First-principles data

Formula  Symmetry  System  Functional  Remark  Result
Si0.5Ge0.5(100)-2×1 with 1 ML of H (one on every dimer atom)  -  S atom (in F3S; bonded to 3 F, and to Ge of the surface) of reacted SF4 (split into F3S (on Ge) and F (on Si)), coverage = 0.82/nm2  r2SCAN ΔSCF on r2SCAN+rVV10 geometries  not checked against measurements; one random arrangement of the alloy; other products may be lower  initial-state part of the S 2p3/2 shift (relative to S bonded to 4 F in gaseous SF4) -3.11 eV
4H-SiC  P6_3mc  substitutional platinum impurity at the silicon site, 4H crystal, hexagonal (h) silicon lattice site, Q = +1, electron spin 1/2, roughly Cs defect geometry  DD-PBE0 on HSE06 geometries  -  net spin on all the C atoms 0.56 electrons; net spin on all the Pt atoms 0.30 electrons; net spin on all the Si atoms 0.14 electrons
hydroxylated monoclinic HfO2(-111), with 2.3 terminal OH, 2.3 bridging OH and 2.3 H2O per nm²  -  C atom (bonded to 3 H and C; C-C 1.48 Å) of intact adsorbed acetylacetone (enol), coverage 0.76 per nm²  PBEsol ΔSCF on r2SCAN+rVV10 geometries  not checked against measurements; at best metastable, as a reacted form is lower  core-level C 1s binding-energy shift (relative to C bonded to 3 H and C in gaseous Hacac, 1.49 Å from its heavy neighbour) 0.16 eV
SiH2I2 on the rutile TiO2 (110) surface, bare  -  coverage 0.87 per nm², reacted: split into SiH2I (on O and Ti) and I (on Ti), 1 I-Si bond opened  RPBE-D3//r2SCAN+rVV10  not checked against measurements; depends on the slab's thickness; other products may be lower  reactive adsorption energy from the gas (negative if exothermic) -1.93 eV
magnesium and tin co-doped AlN, hexagonal BN-like polymorph with planarity enforced, 8.33% and 8.33% of cation sites respectively  -  relaxed lattice parameters and positions (zero stress), one Al40Mg4Sn4N48 SQS, no configurational averaging  GGA-PBEsol  not checked against measurements  energy relative to the wurtzite phase 188.0 meV per formula unit
otherwise H-passivated Ge(001)-2×1 surface  -  reaction SiH3* + H* → SiH2* + H2(g) (elimination from an adsorbed fragment; the group's H leaves with the other site's H) at neighbouring atoms of two dimers in one row (Ge-SiH3 and Ge-H), 2.56 nm² surface cell  HSE06-D3(BJ)//r2SCAN+rVV10 with a CCSD(T) cluster correction  not checked against measurements  reaction energy (to the separated products) 1.17 eV; reaction energy (to the adsorbed products, before desorption) 1.10 eV; desorption energy of the gaseous product 0.07 eV
layered hexagonal (held flat) AlN with Li on 8.33% of the cation sites and Ta on 8.33% of the cation sites  -  stress-free, one quasi-random Al40Li4Ta4N48 cell  DFT-LDA  not checked against measurements  energy relative to the wurtzite phase 38.3 meV per formula unit
single Ag atom adsorbed on the Rh(111) surface at a biaxial tensile strain of 1.5%  -  -  r2SCAN+rVV10  this method missed its lab check on metal adatoms; the slab's magnetism may be an artefact  adsorption energy from the free atom (negative if bound) -2.869 eV